SevenNet-l3i5 (machine-learned potential) run on Al4CoRhCu2 in P4/mmm finished: elastic constant C44 = 69.16 GPa
SevenNet-l3i5 (machine-learned potential) run on HgZnSeTe in R3m finished: elastic constant C44 = 12.72 GPa, Poisson's ratio (Hill average) = 0.344, longitudinal speed of sound in a polycrystal = 2.940 km/s, transverse speed of sound in a polycrystal = 1.434 km/s, elastic Debye temperature = 153.9 K